Simulation summary

1. BaMg2Bi2 (Pnma, #62), temperature: 600, bands: hse06, carriers: electrons, doping: 19: strained cells' stresses (r2SCAN+rVV10) P-wave modulus (AMSET input) 61 GPa
2. TlLaSe2 (Fd-3m), temperature: 600, bands: hse06, carriers: holes, doping: 19: strained cells' stresses (r2SCAN+rVV10) P-wave modulus (AMSET input) 72 GPa
3. AgScS2 (R-3m, #166), temperature: 600, bands: hse06, carriers: holes, doping: 19: strained cells' stresses (r2SCAN) P-wave modulus (AMSET input) 96 GPa
4. AcAs (Fm-3m), temperature: 300, bands: hse06, carriers: electrons, doping: 19: strained cells' stresses (r2SCAN+rVV10) P-wave modulus (AMSET input) 122 GPa
5. Tl4Si2Te5Se (P21), temperature: 600, bands: hse06, carriers: electrons, doping: 19: strained cells' stresses (r2SCAN+rVV10) P-wave modulus (AMSET input) 32 GPa
6. NaSbTeSe (R3m, #160), temperature: 900, bands: hse06, carriers: holes, doping: 19: strained cells' stresses (r2SCAN+rVV10) P-wave modulus (AMSET input) 66 GPa
7. ScInS2 (R-3m, #166), temperature: 600, bands: hse06, carriers: holes, doping: 19: strained cells' stresses (r2SCAN) P-wave modulus (AMSET input) 92 GPa
8. Cu2SiTe3 (Cc, #9), temperature: 900, bands: hse06, carriers: holes, doping: 19: strained cells' stresses (r2SCAN) P-wave modulus (AMSET input) 96 GPa